Calculated properties

gaseous TaClBr2, name: dibromochlorotantalum by G0W0@ωB97X-D3(BJ)//ωB97X-D3(BJ) (remark: not checked against measurements; a ground state's spin is unsure) => ionization energy of occupied level 1, counted from the highest, degenerate levels grouped 7.5 eV, ionization energy of occupied level 2, counted from the highest, degenerate levels grouped 8.7 eV, ionization energy of occupied level 3, counted from the highest, degenerate levels grouped 11.0 eV, ionization energy of occupied level 4, counted from the highest, degenerate levels grouped 11.3 eV, ionization energy of occupied level 5, counted from the highest, degenerate levels grouped 11.7 eV, ionization energy of occupied level 6, counted from the highest, degenerate levels grouped 11.7 eV